First-principles data

Calculations on a (121)-oriented surface of α-divanadium carbide with r²SCAN yield a workfunction of 4.61 eV.
Calculations on Ga₇MnSi₈O₂₈ in P1 with r²SCAN yield a shear modulus G of 69 GPa and a Young modulus of 176 GPa.
Calculations on SbAsTe₃ in Pnma with r2SCAN+D4 yield a shear modulus G of 9 GPa and a Young modulus of 25 GPa.
With r2SCANh, we obtain for SnGa₂MgN₄ in I4̄2m a computed minimum direct band gap of 2.36 eV, a computed band gap with SOC of 2.36 eV, a calculated density of 5.63 g/cm^3 and an E_hull (compound itself excluded from the hull) of 46 meV per atom.
With r2SCAN+U, we obtain for Mn₂Li₆O₇ in C2/c an E_f of -2.11 eV/atom.
With r²SCAN, we obtain for Li2MnSiS4 in I-4 a shear modulus G of 19 GPa and a Young modulus of 50 GPa.
Calculations on Ga₂Rh₃Mn₄ in P1̄ with r²SCAN yield a highest magnetic moment on any atom of 3.82 μB, a net magnetization of 0.00 T, an abs((N_↑ − N_↓)/(N_↑ + N_↓)) at EF of 0.00 % and a magnetic energy difference ΔE = E_other − EFM (lowest-energy other order) of -200 meV per magnetic atom.
Calculations on AlInZnO₄ in R3m with HSE06 yield a computed minimum direct band gap of 3.66 eV.
Calculations on a (0001)-oriented surface of terbium monobromide (TbBr) in R3̄m with r2SCAN+D4 yield a workfunction of 4.72 eV.
With r2SCAN+rVV10, we obtain for LaSi₂P₆ in Cmc2₁ an incompressibility of 68 GPa.
With r2SCAN+rVV10, we obtain for CdCu₂SiTeSe₃ in Cm a DOS effective mass of electrons mde of 0.11 mₑ, a m*_DOS,h of 1.39 mₑ, a minimum interband spacing to the next-higher band over near-edge electron states of 1.01 eV, a smallest principal value of the conduction-band effective mass tensor of 0.12 mₑ, an electron effective mass in the heaviest direction of 0.13 mₑ and a splitting between the spin-up and spin-down conduction band minima of 0.00 eV.
Calculations on a (001)-oriented surface of scheelite-type calcium selenate with band alignment (HSE06, as a correction to r2SCAN+rVV10) yield a HSE06 limiting barrier height for carriers from CdTe of 0.49 eV, a HSE06 hole injection barrier from CdTe at the lowest-energy surface of 3.28 eV and an electron injection barrier from CdTe at the most stable face (HSE06) of 0.49 eV.
Calculations on N replacing S in CdMg₂SeS₂ in Cmc2₁ with the study of a defect (r2SCAN+rVV10, against HSE06's band edges) yield a defect formation energy E_f (EF at midgap, most favorable chemical potentials) of 2.02 eV.
Calculations on a (103)-oriented surface of ScY₄Si₂B₈ in P4/mbm with r²SCAN yield a workfunction of 3.49 eV.
Calculations on a (101̄1)-oriented surface of Ga₂V₄CN in P3̄m1 with r²SCAN yield a surface formation energy of 2.11 J/m2.
Calculations on zinc monoarsenide (ZnAs) in Pbca with r²SCAN yield an ε_elec from r2SCAN of 16.37.
Calculations on silicon pyrophosphate (SiP₂O₇) in P6₃/m with r²SCAN yield an ε_STH − ε_VBM of 2.48 eV and a hole self-trapping energy of 0.83 eV.
With r²SCAN, we obtain for Fe₅B₆ in Cmmm (without spin polarization) a V/N of 7.5 Å³/atom.
With r2SCAN+rVV10, we obtain for the (010) surface of La2InTe in Cmcm a workfunction of 3.31 eV.
Calculations on the (100) surface of A15 V3Pd in Pm-3n with r²SCAN yield an adsorption energy of intact H₂S (r²SCAN) of -1.25 eV.
Calculations on Na2OsO5 in P21/c with r²SCAN yield a shear modulus G of 20 GPa and a Young modulus of 52 GPa.
Calculations on a (401)-oriented surface of Ge₂AsS₂ in C2/m with r2SCAN+D4 (remark: perhaps lowered by a distortion) yield a surface formation energy of 0.17 J/m2.
Calculations on AlInBa₂O₅ in P6₃/mmc with r²SCAN yield an E_f of -2.79 eV/atom.
With r²SCAN, we obtain for GaLa₂Te in Cmcm a highest magnetic moment on any atom of 0.11 μB, a net magnetization of 0.00 T, an abs((N_↑ − N_↓)/(N_↑ + N_↓)) at EF of 0.00 % and a magnetic energy difference ΔE = E_other − EFM (lowest-energy other order) of -6 meV per magnetic atom.